Simulation summary

With r2SCAN+rVV10, we obtain for the aluminum zirconium selenide AlZr2Se6 (No. 166) a volume per atom of 25.0 A^3/atom.

With GGA-PBEsol, we obtain for intermetallic Fe4Co3Ni (No. 229) an E_f of 0.03 eV atom⁻¹.

Calculations on the calcium titanium niobium nitride CaTiNb2N5 (No. 11) with r²SCAN yield an E_f of -1.39 eV atom⁻¹.

With LDA against the same mixture relaxed again, we obtain for intermetallic CuAuGa2Al2 (No. 99) (compare: mixture) a ΔE_LDA vs. competing-phase mixture of 38 meV per atom.

Calculations on Sn2ScSbS6 (No. 31) with HSE06+D3 yield a net magnetization of 0.00 μB/atom.

With r2SCAN+rVV10, we obtain for sulvanite NbCu3Te4 a net magnetization of 0.00 μB/atom.

Calculations on a K3BI6(112) slab (No. 12) with r²SCAN yield an E_surf of 0.07 J/m^2.

With a switching path (energies and Berry phases in r2SCAN+rVV10), we obtain for NiBiO2F (No. 8) an intrinsic ferroelectric switching field Esw of 65.1 MV/cm.

With r2SCAN+rVV10, we obtain for the tin tungsten selenide SnWSe5 (No. 1) a density of 6.21 g cm⁻³, a formation energy ΔEcp relative to the most competing phases of 62 meV per atom and an E_coh per atom of 4.02 eV atom⁻¹.

With GGA-PBEsol, we obtain for VPd5Te2 (I4/mmm) a max. atomic moment of 1.05 μ_B, a saturation magnetic polarisation Js of 0.00 T, an abs(P(EF)) of 0.00 % and an energy gain of the FM state over the most stable alternative spin configuration of -8 meV per magnetic atom.

With r²SCAN, we obtain for a BaO2F(001) slab (No. 67) an E_surf of 0.20 J/m^2.

With r²SCAN, we obtain for the calcium rhenium oxide CaReO3 (No. 62) a volume per atom of 11.7 A^3/atom.

Calculations on the silver zinc ruthenium oxide Ag2ZnRuO4 (No. 2) with r²SCAN yield a density of 7.43 g cm⁻³, a formation energy ΔEcp relative to the most competing phases of 20 meV per atom and an E_coh per atom of 4.00 eV atom⁻¹.

Calculations on In10Fe4MnCu5O25 (No. 38) with r2SCAN+U yield a density of 6.24 g cm⁻³ and a formation energy ΔEcp relative to the most competing phases of 11 meV per atom.

With r2SCAN+U, we obtain for RbFeMo2O8 (rubidium iron molybdate) (No. 147) an E_f of -1.99 eV atom⁻¹.

Calculations on the silver magnesium oxide Ag2MgO2 (No. 72) with r²SCAN yield a calculated bandgap energy of 1.31 eV.

With r2SCAN+U, we obtain for V2FeCu2KO9 (No. 63) a density of 3.44 g cm⁻³ and a formation energy ΔEcp relative to the most competing phases of 29 meV per atom.

Calculations on Nb3Ge5 (P31) with r²SCAN yield a net magnetization of 0.00 μB/atom.

Calculations on the potassium titanium oxide KTiO2 (No. 166) with r²SCAN (remark: the magnetic order is undecided) yield a net magnetization of 0.00 μB/atom.

Calculations on intermetallic NbV4Ga3 (No. 229) with r²SCAN yield a volume per atom of 14.9 A^3/atom.

With r²SCAN, we obtain for the vanadium beryllium silicide VBeSi4 (No. 140) a bulk elastic modulus of 111 GPa.

Calculations on CoSe2 (cobalt diselenide) (No. 61) with r²SCAN yield a bulk elastic modulus of 96 GPa.

Calculations on BeB2O4 (P21/m) with r²SCAN yield a shear modulus G of 162 GPa and a Young's modulus of 400 GPa.

Calculations on intermetallic Ti2AuGa (No. 59) with r²SCAN yield a max. atomic moment of 1.01 μ_B, a saturation magnetic polarisation Js of 0.00 T, an abs(P(EF)) of 0.00 % and an energy gain of the FM state over the most stable alternative spin configuration of -10 meV per magnetic atom.

With r2SCAN+rVV10, we obtain for the lead zirconium oxide Pb3ZrO5 (No. 2) (spin-paired calculation) a calculated Eg^dir of 1.59 eV.

With r2SCAN+U+rVV10, we obtain for Fe2MgSi4O12 (No. 2) a density of 3.29 g cm⁻³ and a formation energy ΔEcp relative to the most competing phases of 50 meV per atom.

Calculations on the terbium magnesium sulfide Tb2MgS4 (No. 227) with r²SCAN yield a bulk elastic modulus of 67 GPa.

Calculations on the zinc platinum oxide Zn3PtO5 (No. 12) with r²SCAN yield a volume per atom of 10.8 A^3/atom.

With r²SCAN, we obtain for V2Ni3Si (P63/mmc) a density of 7.26 g cm⁻³, an E_coh per atom of 5.09 eV atom⁻¹ and a density of states at the Fermi energy of 0.459 per eV per atom.

With r²SCAN, we obtain for the scandium magnesium silicide Sc3MgSi (No. 64) (remark: the magnetic order is undecided) a max. atomic moment of 0.38 μ_B, a saturation magnetic polarisation Js of 0.00 T, an abs(P(EF)) of 0.00 % and an energy gain of the FM state over the most stable alternative spin configuration of -1 meV per magnetic atom.

With r²SCAN, we obtain for AlPO4 (aluminum orthophosphate) (No. 65) an E_f of -2.54 eV atom⁻¹. As measured, AlPO4 (phase not stated) has a formation enthalpy of -1733 kJ/mol (298 K).

Calculations on LaNiB (P213) with r²SCAN yield a calculated bandgap energy of 0.00 eV.